Computed values

gas-phase negative ion formation via e⁻ + HfF(OH)3 → Hf(OH)3 + F⁻; CCSD(T)//ωB97X-D3(BJ) (remark: not checked against measurements); 0 K thermochemical threshold energy: 3.59 eV